When trigonal InZn₆Sr₂ (space group P3̄m1, No. 164) is calculated with SCAN+rVV10 (remark: doubtful: it includes the strain energy of another functional's geometry), the formation energy per atom is -0.26 eV atom⁻¹.
When orthorhombic Rb₃CsBr₄F₄ (space group Amm2, No. 38) is calculated with HSE06 hybrid DFT, the formation energy per atom is -1.87 eV atom⁻¹.
When Ra4TeSH4 (space group Cmmm) is calculated with MS2, the formation energy per atom is -1.04 eV atom⁻¹.
When orthorhombic Al₄RuCo₅WTi (space group Pmmm, No. 47) is calculated with PET-OMat-S (machine-learned potential), the formation energy per atom is -0.43 eV atom⁻¹.
We ran DFT-LDA on a two-dimensional structure of rhombohedral VSe₂ (space group R3m, No. 160) (layer number N = 1) (remark: doubtful: it includes the strain energy of another functional's geometry) and found that its formation energy per atom is -0.65 eV atom⁻¹.
When In4Ga3Te6Se (space group P-1) is calculated with r2SCAN+D3(BJ)-ATM, the formation energy per atom is -0.33 eV atom⁻¹.
When rhombohedral PdBa₂Se (space group R3̄m, No. 166) is calculated with HSE06 hybrid DFT, the formation energy per atom is -1.40 eV atom⁻¹.
When tetragonal Al₄RhY₂Ge₂ (space group I4/mmm, No. 139) is calculated with PET-OMat-S (machine-learned potential), the formation energy per atom is -0.77 eV atom⁻¹.
We ran DFT (PBEsol) on orthorhombic Ga₂CuBa (space group Cmcm, No. 63) and found that its formation energy per atom is -0.38 eV atom⁻¹.
We ran rev-vdW-DF2 on a two-dimensional structure of rhombohedral BSe (space group R3m, No. 160) (layer number N = 1) (remark: doubtful: it includes the strain energy of another functional's geometry) and found that its formation energy per atom is -0.10 eV atom⁻¹.
When Hf2TaS3Se3 (space group R3) is calculated with HSE06+D3(BJ) (remark: doubtful: it includes the strain energy of another functional's geometry), the formation energy per atom is -1.44 eV atom⁻¹.
When trigonal MnNaRb₂H₆ (space group P3̄m1, No. 164) is calculated with MACE-MPA-0+D3(BJ) (machine-learned potential), the formation energy per atom is -0.23 eV atom⁻¹.
When monoclinic Ti₂CuSi₂ (space group C2/m, No. 12) is calculated with r2SCAN meta-GGA, the formation energy per atom is -0.63 eV atom⁻¹.
We ran PET-OMat-S (machine-learned potential) on BaPb3Ca4Te8 (space group I4/mmm) and found that its formation energy per atom is -1.18 eV atom⁻¹.
We ran PET-OMat-S (machine-learned potential) on monoclinic CrAgSrSe₃ (space group P2₁/m, No. 11) and found that its formation energy per atom is -0.86 eV atom⁻¹.
We ran PET-OMat-S (machine-learned potential) on orthorhombic Al₄CuAg₂ (space group Imm2, No. 44) and found that its formation energy per atom is -0.03 eV atom⁻¹.